When orthorhombic KCO₂H in Cmcm ((100)-plane biaxial strain: +1%) is calculated with r²SCANh, the reflectance at 589 nm is 4.158 %, the refractive index at 589 nm is 1.512, the extinction coefficient at 589 nm is 0.000, the refractive index at 193 nm is 1.755 and the extinction coefficient at 193 nm is 0.008.
We ran PBE0 on monoclinic CdGePSb in Cc (P1 atomic arrangement with 67% mixed pairs) (remark: doubtful: it includes the strain energy of another functional's geometry) and found that its energy relative to the I212121 order is -28.85 meV/atom.
We ran GGA-PBEsol on rhombohedral Ga₂Cd₂O₅ in R3m and found that its volume is 12.6 Å³ per atom.
We ran HSE on rhombohedral Zn₃Be₂S₃Te₂ in R3m (strained +5.4% in shear between [0001] and [1-100]) and found that its mean distance to the nearest neighbour is 2.298 Å, its shortest distance from Be to its first shell of neighbours is 2.073 Å and its longest distance from Be to its first shell of neighbours is 2.417 Å.